Computed values

We ran DFT (r2SCAN) on titanium orthosilicate in Cmmm and found that its electron self-trapping energy is 0.14 eV and its depth of the electron polaron state below the conduction band minimum is 0.95 eV. When VSe5 in P-1 is calculated with r²SCAN+rVV10, the formation enthalpy is -0.39 eV/atom. When Tl2WO4 in C2 is calculated with DFT (r2SCAN), the crystal density is 7.90 g/cc, the energy relative to the most stable decomposition products is -36 meV atom⁻¹ and the cohesive energy is 5.12 eV/atom. Experimentally, Tl2WO4 (hexagonal) has a density of 7.854 g/cm³. We ran DFT (r2SCAN) on ordered Mo2Ga0.5Al0.5C in P-6m2 and found that its shear elastic modulus is 113 GPa and its E-modulus is 286 GPa. When the (111) surface plane of CdPt7 in Fm-3m is calculated with DFT (r2SCAN), the specific surface energy is 1.50 J/m^2. When Sn2Pt3Sb4 in Pm is calculated with DFT-PBEsol, the magnetic moment is 0.00 Bohr magnetons per atom. We ran a hydrogen-like model (on r²SCAN's band mass) on the Li interstitial in CdBeGe2As4 in I-4 (remark: a hydrogen-like estimate) and found that its donor energy level below the bottom of the conduction band is 0.01 eV and its ionization energy of the deepest defect level, measured from the nearer band edge is 0.01 eV. We ran r²SCAN+rVV10 on SbSe2 in C2/m and found that its crystal density is 5.62 g/cc, its energy relative to the most stable decomposition products is -2 meV atom⁻¹ and its cohesive energy is 2.96 eV/atom. We ran PBE0 on ScMoO4 in Pbcn and found that its formation enthalpy is -2.66 eV/atom. We ran DFT (r2SCAN) on OsCe2Si in R3m and found that its theoretical minimum direct energy gap is 0.18 eV. We ran DFT (r2SCAN) on the Cl interstitial in CoMn3Si4 in R3 and found that its net cell magnetic moment change ΔM for one added Cl atom is -3.81 Bohr magnetons. When the (210) surface plane of Tc2NbTi in Fm-3m is calculated with DFT (r2SCAN), the specific surface energy is 3.13 J/m^2. When Mg7CdAl16Ge8N32 in I-42m is calculated with r²SCANh, the theoretical E_gap with SO coupling is 4.43 eV, the crystal density is 4.10 g/cc and the energy relative to the most stable decomposition products is 44 meV atom⁻¹. We ran DFT (r2SCAN) on the (001) surface plane of PdNbTi2 in P4/mmm and found that its specific surface energy is 1.90 J/m^2. When Ru2SiB2 in Cmmm is calculated with DFT (r2SCAN), the crystal density is 8.17 g/cc, the energy relative to the most stable decomposition products is 374 meV atom⁻¹, the cohesive energy is 6.01 eV/atom and the DOS at the Fermi level is 0.36 per eV per atom. We ran DFT (r2SCAN) on the (105) surface plane of Co7Fe3 in P4/mmm and found that its WF is 4.84 eV.